DFT results

Ti2Co2Sn [Cmmm] / r2SCAN meta-GGA / ⟨V_Bader⟩(Ti): 10.7 Å3 / ⟨V_Bader⟩(Co): 15.2 Å3 / ⟨V_Bader⟩(Sn): 25.6 Å3
Yb₃AuO₆ [P1̄] / r2SCAN meta-GGA / ⟨V_Bader⟩(Yb): 12.1 Å3 / ⟨V_Bader⟩(Au): 17.0 Å3 / ⟨V_Bader⟩(O): 12.7 Å3
KAuCl₃ [P2₁/c] / r2SCAN+rVV10 / ⟨V_Bader⟩(K): 21.1 Å3 / ⟨V_Bader⟩(Au): 21.5 Å3 / ⟨V_Bader⟩(Cl): 29.8 Å3
Sc₂Pd₅Au [Pbam] / r2SCAN meta-GGA / ⟨V_Bader⟩(Sc): 9.9 Å3 / ⟨V_Bader⟩(Pd): 17.6 Å3 / ⟨V_Bader⟩(Au): 19.8 Å3
Rb₃VO₃S [P2₁/m] / r2SCAN meta-GGA / ⟨V_Bader⟩(Rb): 26.9 Å3 / ⟨V_Bader⟩(V): 8.1 Å3 / ⟨V_Bader⟩(O): 18.8 Å3 / ⟨V_Bader⟩(S): 37.7 Å3
BiSc₅Se₄ [Immm] / r2SCAN meta-GGA / ⟨V_Bader⟩(Bi): 37.1 Å3 / ⟨V_Bader⟩(Sc): 11.9 Å3 / ⟨V_Bader⟩(Se): 30.2 Å3
Fe₂Pd₃Pt [Cmmm] / r2SCAN meta-GGA / ⟨V_Bader⟩(Fe): 10.8 Å3 / ⟨V_Bader⟩(Pd): 15.4 Å3 / ⟨V_Bader⟩(Pt): 17.6 Å3
La₃Al₂Si₂ [Immm] / r2SCAN meta-GGA / ⟨V_Bader⟩(La): 25.8 Å3 / ⟨V_Bader⟩(Al): 17.8 Å3 / ⟨V_Bader⟩(Si): 33.8 Å3
IrPdZnSn [I4̄m2] / r2SCAN meta-GGA / ⟨V_Bader⟩(Ir): 19.9 Å3 / ⟨V_Bader⟩(Pd): 16.2 Å3 / ⟨V_Bader⟩(Zn): 11.1 Å3 / ⟨V_Bader⟩(Sn): 14.9 Å3
MoCo₁₀B₃ [Fm3̄m] / r2SCAN meta-GGA / ⟨V_Bader⟩(Mo): 13.2 Å3 / ⟨V_Bader⟩(Co): 10.4 Å3 / ⟨V_Bader⟩(B): 7.4 Å3
C₆H₆MnO₆S [Pnma] / r2SCAN+rVV10 / ⟨V_Bader⟩(Mn): 9.7 Å3 / ⟨V_Bader⟩(H): 3.4 Å3 / ⟨V_Bader⟩(C): 9.2 Å3 / ⟨V_Bader⟩(O): 16.2 Å3 / ⟨V_Bader⟩(S): 24.2 Å3
TiVFe₂ [Fm3̄m] / r2SCAN meta-GGA / ⟨V_Bader⟩(Ti): 9.8 Å3 / ⟨V_Bader⟩(V): 11.3 Å3 / ⟨V_Bader⟩(Fe): 15.7 Å3
KOsH₂Br₈ [P1̄] / r2SCAN+rVV10 / ⟨V_Bader⟩(K): 22.7 Å3 / ⟨V_Bader⟩(Os): 14.8 Å3 / ⟨V_Bader⟩(H): 4.7 Å3 / ⟨V_Bader⟩(Br): 35.8 Å3
Ca₂OClF [C2/m] / r2SCAN meta-GGA / ⟨V_Bader⟩(Ca): 13.0 Å3 / ⟨V_Bader⟩(O): 19.1 Å3 / ⟨V_Bader⟩(Cl): 32.9 Å3 / ⟨V_Bader⟩(F): 15.0 Å3
HfGaAl [Cmmm] / r2SCAN meta-GGA / ⟨V_Bader⟩(Hf): 16.3 Å3 / ⟨V_Bader⟩(Ga): 19.4 Å3 / ⟨V_Bader⟩(Al): 16.0 Å3
Cs₂DyLuS₄ [P3̄m1] / r2SCAN+rVV10 / ⟨V_Bader⟩(Cs): 34.2 Å3 / ⟨V_Bader⟩(Dy): 15.7 Å3 / ⟨V_Bader⟩(Lu): 14.2 Å3 / ⟨V_Bader⟩(S): 31.1 Å3
K₃Ag₄F₁₂ [Im3̄] / r2SCAN meta-GGA / ⟨V_Bader⟩(K): 19.4 Å3 / ⟨V_Bader⟩(Ag): 13.8 Å3 / ⟨V_Bader⟩(F): 14.8 Å3
Ag₃Cr(NH₃)₆(CN)₆·2H₂O [P1̄] / r2SCAN+rVV10 / ⟨V_Bader⟩(Ag): 24.0 Å3 / ⟨V_Bader⟩(Cr): 8.3 Å3 / ⟨V_Bader⟩(C): 12.9 Å3 / ⟨V_Bader⟩(O): 17.2 Å3 / ⟨V_Bader⟩(N): 16.9 Å3 / ⟨V_Bader⟩(H): 3.0 Å3
manganese ditelluride (MnTe₂) [Pnnm] / r2SCAN meta-GGA / ⟨V_Bader⟩(Mn): 14.1 Å3 / ⟨V_Bader⟩(Te): 35.7 Å3
Ni5Ga3Sn2 [Cmcm] / r2SCAN meta-GGA / ⟨V_Bader⟩(Ni): 12.7 Å3 / ⟨V_Bader⟩(Ga): 14.0 Å3 / ⟨V_Bader⟩(Sn): 17.7 Å3
Mg4Sn2Bi [P21/m] / r2SCAN meta-GGA / ⟨V_Bader⟩(Mg): 8.9 Å3 / ⟨V_Bader⟩(Sn): 46.3 Å3 / ⟨V_Bader⟩(Bi): 45.0 Å3
Ti₁₀NiSb₅ [I422] / r2SCAN meta-GGA / ⟨V_Bader⟩(Ti): 12.6 Å3 / ⟨V_Bader⟩(Ni): 18.7 Å3 / ⟨V_Bader⟩(Sb): 27.8 Å3
Li₃ScNp₂Se₆ [C2/m] / r2SCAN meta-GGA / ⟨V_Bader⟩(Li): 4.1 Å3 / ⟨V_Bader⟩(Sc): 11.1 Å3 / ⟨V_Bader⟩(Np): 21.6 Å3 / ⟨V_Bader⟩(Se): 35.8 Å3
SnMo₆Se₈ Chevrel phase / r2SCAN meta-GGA / ⟨V_Bader⟩(Sn): 23.8 Å3 / ⟨V_Bader⟩(Mo): 14.2 Å3 / ⟨V_Bader⟩(Se): 26.3 Å3
ordered CsTe₀.₅S₁.₅ [P2₁/c] / r2SCAN+rVV10 / ⟨V_Bader⟩(Cs): 38.2 Å3 / ⟨V_Bader⟩(Te): 30.1 Å3 / ⟨V_Bader⟩(S): 36.8 Å3
EuRh₂Si₂ [I4/mmm] / r2SCAN meta-GGA / ⟨V_Bader⟩(Eu): 17.7 Å3 / ⟨V_Bader⟩(Rh): 19.1 Å3 / ⟨V_Bader⟩(Si): 14.7 Å3
YbIn₂Se₄ [Cccm] / r2SCAN+rVV10 / ⟨V_Bader⟩(Yb): 17.9 Å3 / ⟨V_Bader⟩(In): 19.0 Å3 / ⟨V_Bader⟩(Se): 32.4 Å3
La₂MgAu₃Zn₄ [P4̄m2] / r2SCAN meta-GGA / ⟨V_Bader⟩(La): 22.9 Å3 / ⟨V_Bader⟩(Mg): 7.2 Å3 / ⟨V_Bader⟩(Au): 27.8 Å3 / ⟨V_Bader⟩(Zn): 18.2 Å3
ordered KCaSb₀.₅P₀.₅ [P4mm] / r2SCAN+rVV10 / ⟨V_Bader⟩(K): 26.4 Å3 / ⟨V_Bader⟩(Ca): 16.0 Å3 / ⟨V_Bader⟩(Sb): 66.2 Å3 / ⟨V_Bader⟩(P): 56.2 Å3
Co₃B₇O₁₃I [R3c] / r2SCAN+U / ⟨V_Bader⟩(Co): 10.6 Å3 / ⟨V_Bader⟩(B): 1.2 Å3 / ⟨V_Bader⟩(O): 11.6 Å3 / ⟨V_Bader⟩(I): 34.6 Å3
Sc3CSb [Cmcm] / r2SCAN meta-GGA / ⟨V_Bader⟩(Sc): 12.5 Å3 / ⟨V_Bader⟩(C): 19.0 Å3 / ⟨V_Bader⟩(Sb): 37.6 Å3
Ta6VMn5 [Cmmm] / r2SCAN meta-GGA / ⟨V_Bader⟩(Ta): 15.2 Å3 / ⟨V_Bader⟩(V): 11.5 Å3 / ⟨V_Bader⟩(Mn): 14.0 Å3